Computed values

Crystal; Space group; System; Functional; Result
Pb2SSe; R-3m; (11-20)-oriented surface, 6.5 Å film; PET-OMat-S (machine-learned potential); E_surf 0.52 J/m^2
SnPt2S2Te4; -; sheet; LDA; formation energy per atom -0.30 eV per atom
AsGa2P; P3m1; (11-20)-oriented surface, 5.9 Å film; PBEsol; CBM depth below vacuum 4.61 eV
NbTa3; Fm-3m; neutral Ta-on-Nb antisite defect, 32-atom cell; PBEsol; D(E) averaged from about 0.4 eV below to about 0.4 eV above EF 1.283 states/eV per atom